Simulation summary

We ran DFT-PBEsol on NaTlIn2C2 (P-6m2) and found that its elastic stiffness c33 is 56.63 GPa and its elastic stiffness c44 is 13.21 GPa.
We ran DFT-r2SCAN on InAgPt₆ (No. 123) ((110) plane strained biaxially by +2%, remaining dimensions unchanged) and found that its ⟨dNN⟩ is 2.834 Å, its minimum first-shell distance around Ag is 2.834 Å and its longest Ag bond length in the first coordination shell is 2.890 Å.
We ran DFT-PBE on Co4GeSi3 (R3) (at 4.5 GPa) and found that its unit-cell edge length a is 6.278 Å, its lattice parameter c is 7.749 Å, its density is 7.395 g/cm^3, its ⟨dNN⟩ is 2.321 Å, its minimum first-shell distance around Si is 2.309 Å and its longest Si bond length in the first coordination shell is 2.780 Å.
When CdHgSSe (R3m) (-1.5% biaxial strain in the (0001) plane) is calculated with Stillinger-Weber (force field), the cell volume per atom is 25.9 Å³ per atom.
When Zr₂SrBaO₆ (No. 123) (+1.8% [100]/[001] shear strain) is calculated with DFT-r2SCAN (remark: doubtful), the hole effective mass (harmonic mean over directions) is 1.276 m_e.
We ran mBJ on ScGaN2 (R-3m) and found that its calculated lowest direct bandgap is 3.758 eV.
When RuTiNb₂O₈ (No. 10) is calculated with DFT-PBE, the calculated bandgap is 0.00 eV.
We ran PET-OMat-S (machine-learned potential) on VNbTi₂O₈ (No. 71) (remark: without LO-TO splitting) and found that its top zone-centre optical mode is 773 1/cm.